[RPBE] B at the Σ19 (331)[1-10] symmetric tilt grain boundary in fcc Cu, one solute atom per 1.11 nm² (remark: only its sign in r2SCAN was checked against measurements): solute-induced change in the work of separation per solute atom in the Rice-Wang model, solute staying where cleavage leaves it (negative = embrittling) = 0.91 eV